* ZrTiSi2 (space group Pmn21), (100) surface, 7.4 Å film: GGA-PBEsol surface formation energy 2.08 J/m2
* CuZnO2 (110) surface (space group Pmma), thickness t = 5.9 Å: GGA-PBEsol surface formation energy 0.36 J/m2
* 2H-GaCuO2 (10-10) surface (space group P63/mmc), thickness t = 5.2 Å: PBE+U (remark: doubtful: it includes the strain energy of another functional's geometry) surface formation energy 0.69 J/m2
* BaFe2S4 (100) surface (space group I4/m), thickness t = 3.6 Å: PET-OMat-S (machine-learned potential) surface formation energy 0.24 J/m2
* MgHgSeTe (space group R3m), (11-20) surface, 11.1 Å film: GGA-PBEsol surface formation energy 0.27 J/m2
* rock-salt MnO (110) surface (space group Fm-3m), thickness t = 7.9 Å: GGA-PBE (remark: not the ground state) surface formation energy 1.08 J/m2
* CoCuAl (110) surface (space group F-43m), thickness t = 7.7 Å: GGA-PBE (remark: doubtful: it includes the strain energy of another functional's geometry) surface formation energy 0.51 J/m2
* CsHClF (010) surface (space group Ima2), thickness t = 3.4 Å: GGA-PBEsol surface formation energy 0.13 J/m2
* FeCo2 (space group P-3m1), (0001) surface, 12.3 Å film: PW91 (remark: doubtful: it includes the strain energy of another functional's geometry) surface formation energy 2.20 J/m2
* PdCoO2 delafossite (11-20) surface, thickness t = 8.4 Å: r2SCAN meta-GGA (remark: doubtful: it includes the strain energy of another functional's geometry) surface formation energy 1.88 J/m2
* Li2TiO3 (010) surface (space group C2/c), thickness t = 4.3 Å: revPBE (remark: doubtful: it includes the strain energy of another functional's geometry) surface formation energy 1.95 J/m2
* L21 MnNi2Ge (110) surface, thickness t = 8.2 Å: GGA-PBE surface formation energy 1.30 J/m2
* PtCoOSe (space group R3m), (11-20) surface, 9.2 Å film: GGA-PBE (remark: doubtful: it includes the strain energy of another functional's geometry) surface formation energy 0.51 J/m2
* Ni3Pd (100) surface (space group Pmmn), thickness t = 8.4 Å: GGA-PBE surface formation energy 1.62 J/m2
* FeCo2NiB2 (110) surface (space group Fmm2), thickness t = 7.2 Å: PET-OMat-S (machine-learned potential) surface formation energy 2.43 J/m2
* Sc2GaN3 (010) surface (space group Immm), thickness t = 4.5 Å: PET-OMAD-S (machine-learned potential) surface formation energy 0.97 J/m2
* Al6As5P (010) surface (space group Cm), thickness t = 18.1 Å: PET-OMat-S (machine-learned potential) surface formation energy 0.71 J/m2
* AuCuIn2 (10-10) surface (space group P-3m1), thickness t = 7.3 Å: AM05 (remark: doubtful: it includes the strain energy of another functional's geometry) surface formation energy 0.94 J/m2
* GaAlNAs (11-20) surface (space group P3m1), thickness t = 7.0 Å: PET-OMat-S (machine-learned potential) surface formation energy -0.04 J/m2
* CaNiZnP2 (100) surface (space group I-4m2), thickness t = 3.9 Å: r2SCAN meta-GGA surface formation energy 0.75 J/m2
* ordered Hf0.5Zr0.5O2 (010) surface (space group Cmmm), thickness t = 3.5 Å: GGA-PBE surface formation energy 1.84 J/m2
* MnP (001) surface (space group Pnma), thickness t = 5.8 Å: GGA-PBE (remark: doubtful: it includes the strain energy of another functional's geometry) surface formation energy 2.22 J/m2
* Ta2AsP (space group Imm2), (100) surface, 10.1 Å film: optB86b-vdW (remark: doubtful: it includes the strain energy of another functional's geometry) surface formation energy 2.68 J/m2
* LaYO3 (010) surface (space group P21/m), thickness t = 7.5 Å: DFT-LDA surface formation energy 1.36 J/m2
* ordered W0.6Mo0.4 (010) surface (space group Fmmm), thickness t = 4.4 Å: RPBE (remark: doubtful: it includes the strain energy of another functional's geometry) surface formation energy 2.98 J/m2
* HfPtSi (001) surface (space group Pnma), thickness t = 11.3 Å: PET-OMAD-S (machine-learned potential) surface formation energy 2.40 J/m2
* argutite (GeO2), (110) surface plane, thickness t = 12.7 Å: DFT-LDA (remark: doubtful: it includes the strain energy of another functional's geometry) surface formation energy 1.27 J/m2
* Pt2Ga3 (0001) surface (space group P-3m1), thickness t = 10.4 Å: GGA-PBEsol surface formation energy 1.21 J/m2
* MoPt2 (001) surface (space group Immm), thickness t = 4.1 Å: MEAM (force field) surface formation energy 2.89 J/m2
* TaP (space group I41md), (110) surface, 8.2 Å film: PET-MAD-S 1.6+D3(BJ) (machine-learned potential) surface formation energy 2.75 J/m2
* Al3As2Bi (100) surface (space group I-4m2), thickness t = 4.2 Å: RPBE (remark: doubtful: it includes the strain energy of another functional's geometry) surface formation energy 0.38 J/m2
* ZrPtSi (001) surface (space group Pnma), thickness t = 15.1 Å: PET-OMAD-S (machine-learned potential) surface formation energy 2.37 J/m2